Calculated properties

r2SCAN meta-GGA predicts that Li4OS (space group P-43m, no. 215) has an electron effective mass of 0.46 m_e. AM05 gives HfZrSnSiO8 (space group Pmmm, no. 47) an electron effective mass of 0.49 m_e. PET-OMat-S (machine-learned potential) gives 4H-Ag (space group P63/mmc) (+2.4% biaxial strain in the (0001) plane) an E_strain of 7.502 meV/atom and a mean in-plane stress σ_∥ (positive = tensile) of 2.638 GPa. DFT (PBEsol) gives BaSrRu2O6 (space group Fm-3m, no. 225) a D(E) averaged from about 0.2 eV below to about 0.2 eV above E_F of 0.564 states/eV per atom, a spin polarization P close to the Fermi level of 8.45 % and a maximum spin magnetic moment on a single atom of 1.000 μ_B. WC gives MoAg (space group Cmmm) (+2.4% biaxial strain in the (010) plane, other dimensions held) a D(E) averaged from about 0.2 eV below to about 0.2 eV above E_F of 0.728 states/eV per atom and an average Fermi velocity of 5.327 10⁵ m/s. DFT (PBE) predicts that AlB4N5 (space group R3m) (-2% biaxial strain in the (10-10) plane) has a hole conductivity effective mass (directional harmonic mean) of 1.020 m_e. DFT (PBEsol) predicts that Ta2Nb2WB5 (space group R-3m, no. 166) (fixed Ta2Nb2WC5 cell) has a D(E) averaged from about 0.2 eV below to about 0.2 eV above E_F of 0.232 states/eV per atom. DFT (PBE) gives HgTaO3 (space group Pm-3m, no. 221) a D(E) averaged from about 0.2 eV below to about 0.2 eV above E_F of 0.311 states/eV per atom, a G_Hill of 67.56 GPa, a Hill-averaged Young's modulus of 182.0 GPa, an elastic stiffness constant C11 of 356.9 GPa, an elastic stiffness constant C12 of 119.4 GPa and an elastic stiffness constant C44 of 45.45 GPa.